Calculated properties

(010) Ni$_{7}$Zn$_{3}$ surface in C2/m, 7.2 Å film by DFT (PBEsol) -> theoretical energy band gap 0.00 eV
Na$_{4}$FeO$_{3}$ in Cc by r2SCAN meta-GGA -> theoretical max. energy gap near E$_{F}$ 0.911 eV, theoretical ε(lowest unoccupied) − ε(highest occupied) 0.911 eV
TiPd$_{2}$Sn, film with its surfaces parallel to the (110) planes, about 9 Å thick, with Ni for the outermost Pd by HSE06 hybrid DFT -> work function Φ 4.31 eV
TaPd in P4/nmm, manganese dopant on a palladium site, 1 in 16 by HSE06 hybrid DFT -> DOS within ~0.4 eV of E$_{F}$ 0.399 states/eV per atom
Zr2PdPtGe2 in Pmc21 by optB88-vdW (remark: doubtful: it includes the strain energy of another functional's geometry) -> formation enthalpy -0.92 eV per atom
(11$\bar{2}$0) Hg$_{3}$ZnSe$_{2}$Te$_{2}$ surface in R3m, 4.4 Å film by HISS -> VBM depth below vacuum 6.01 eV
BaMg$_{4}$In$_{8}$ in C2/m, neutral missing magnesium atom, 26-atom cell by MS1 -> DOS within ~0.4 eV of E$_{F}$ 0.423 states/eV per atom
(110) AuCu$_{4}$ surface in I4/mmm, 7.7 Å film by DFT-LDA (remark: doubtful: it includes the strain energy of another functional's geometry) -> surface energy γ 1.78 J/m2; vs measured: Cu0.8Au0.2 (alloy): mean surface energy 1.16 J/m² (1123 K)
MgLaPdSi$_{2}$ in I$\bar{4}$m2, tin dopant on a silicon site, 1 in 10 by optB88-vdW (remark: doubtful: it includes the strain energy of another functional's geometry) -> ΔE$_{sub}$ 0.53 eV
(11$\bar{2}$0) CaMgAu$_{4}$In$_{2}$ surface in R$\bar{3}$m, 11.9 Å film by SG4 (remark: doubtful: it includes the strain energy of another functional's geometry) -> surface energy γ 0.87 J/m2
Ag$_{4}$Al$_{3}$ in R3 by PET-MAD-S 1.6 (machine-learned potential) -> single-crystal elastic constant C44 23.84 GPa, Poisson's ratio (Voigt–Reuss–Hill average) 0.384, polycrystalline P-wave velocity 4.023 km s⁻¹, speed of sound (shear waves, polycrystal) 1.747 km s⁻¹, θ$_{D}$ from the mean sound velocity 230.8 K
YPt$_{3}$Ga$_{4}$ in P4/mmm, neutral missing platinum atom (8-fold site), 32-atom cell by DFT (PBEsol) -> DOS within ~0.4 eV of E$_{F}$ 0.455 states/eV per atom
ZrTiTe$_{3}$ in P$\bar{1}$, bromine dopant on a tellurium site (4-fold site), 1 in 18 by r2SCAN meta-GGA -> ΔE$_{sub}$ 0.00 eV
Mg4Zr4Pd3AuIn4 in P-43m by DFT (PBEsol) -> theoretical energy band gap 0.00 eV
Ta2Ni3Zn in P63/mmc, V substituting for Ta, 1 in 12 by HSE06 hybrid DFT (remark: doubtful) -> ΔE$_{sub}$ -2.76 eV
(11$\bar{2}$0) SrCa$_{2}$N$_{2}$ surface in P$\bar{3}$m1, 7.9 Å film by HSE06 hybrid DFT -> theoretical lowest direct band-gap energy E$_{dir}$ 1.256 eV